monoclinic ordered Hf0.75Zr0.25Ge [Cm, no. 8] / LAK (remark: doubtful: it includes the strain energy of another functional's geometry) / mixing energy relative to ZrGe and HfGe in the Cmcm structure: 1.140 meV atom⁻¹